bare, distorted (100) surface of cubic TaN, surface Ta atom (bonded to 5 N, and to Cl of the adsorbate; 0.6 Å below the adsorbate-free surface's top heavy atom) beside reacted SiCl2 (split into ClSi (on N and Ta) and Cl (on Ta)), coverage 0.65 per nm² / RPBE ΔSCF on r2SCAN+rVV10 geometries (remark: its lab check passed, but had no case like this; the thin slab distorts; the surface is metastable, as it has a lower form; includes a rearrangement of the slab; the slab is probably too thin, so it may be 0.4 eV off; its calibration, in a metal, may not carry over; other products may be lower) / BE(Ta 4f7/2) relative to the Fermi edge with single-line experimental calibration 24.15 eV